Calculated properties

crystal	symmetry	system	method	remark	result	experiment
InGa5P3Sb3	Cm	-	DFT-LDA	-	formation energy -0.19 eV atom⁻¹	-
ZnBi2TiO6	P4/mmm	-	SevenNet-0 (machine-learned potential)	-	average volume per atom 12.4 A^3/atom	-
wurtzite ZnSe	P6_3mc	uniaxial strain ∥ [0001]: +0.5%	DFT (PBEsol)	doubtful	average electronic part of the relative permittivity 7.329; directionally averaged long-wavelength refractive index 2.707	unstrained ZnSe (F-43m): refractive index 2.4 (infrared); unstrained ZnSe (zincblende, F-43m): electronic permittivity 6.2 (300 K)
Pt3CoAl4	R3	-	DFT (PBEsol)	-	formation energy -0.88 eV atom⁻¹	-
LiGaMo2O8	P-1	(010) biaxial strain, ε_∥ = -3.6%, ε_⊥ = 0	PET-MAD-S 1.6 (machine-learned potential)	-	E(ε) − E(0) 16.41 meV per atom; mean in-plane normal stress in the tension-positive convention -6.053 GPa	-
CaSrFeBiO6	F-43m	under an applied pressure of 4 GPa	DFT (PBEsol)	-	total magnetic moment per atom 0.29 Bohr magnetons per atom	-
Cd3In	Pm-3m	-	DFT (PBE)	-	crystallographic density D_x 7.836 g cm⁻³; mean nearest-neighbor separation 3.235 Å; lattice parameter a 4.576 Å; ⟨d⟩ from the Cd site to its 12 NNs 3.235 Å	-
GaB3N2P2	P3m1	-	GFN1-xTB (tight binding)	-	near-Fermi-level density of states (DOS, window half-width ≈ 0.2 eV) 0.194 states/eV per atom	-
perovskite KNiF3	-	uniaxial strain ∥ [110]: -2.4%	PBE+U	doubtful	conduction-band effective mass 2.33 m₀	-
PbFe2TiO6	R3	-	TPSS	-	largest atomic spin magnetic moment 3.739 μB	-
CoPd3	Pm-3m	under an applied pressure of 4 GPa	WC	-	total magnetic moment per atom 0.75 Bohr magnetons per atom	CoPd3 (phase not stated) at ambient pressure: saturation moment per atom 0.85 μB (extrapolated to 0 K and infinite field, magnetic induction)
CdCu3O4	P3m1	-	r2SCAN meta-GGA	doubtful: it includes the strain energy of another functional's geometry	formation energy -0.63 eV atom⁻¹	-